First-principles data

Formula, Symmetry, Functional, Result
Mn₂VS₄, Cmmm, "PET-OMat, harmonic, on a structure that the potential relaxed and DFT didn't", "minimum optical mode frequency at Γ from a machine-learning force field (MLFF, imaginary modes negative) 83 cm⁻¹; highest Γ-point phonon frequency without LO-TO splitting (machine-learning potential) 317 cm⁻¹; lowest cell-doubling zone-boundary phonon frequency (MLIP, imaginary modes shown as negative) -97 cm⁻¹; MLIP minimum phonon frequency ω_min (negative if imaginary, otherwise 0) -97 cm⁻¹; MLIP maximum phonon frequency 321 cm⁻¹"
Ga₂IrO₅, C2/m, "PET-MAD, harmonic, on a structure that the potential relaxed and DFT didn't", "minimum optical mode frequency at Γ from a machine-learning force field (MLFF, imaginary modes negative) 18 cm⁻¹; highest Γ-point phonon frequency without LO-TO splitting (machine-learning potential) 843 cm⁻¹; lowest cell-doubling zone-boundary phonon frequency (MLIP, imaginary modes shown as negative) 9 cm⁻¹; MLIP minimum phonon frequency ω_min (negative if imaginary, otherwise 0) 0 cm⁻¹; MLIP maximum phonon frequency 851 cm⁻¹; average phonon frequency from a machine-learning interatomic potential 396 cm⁻¹"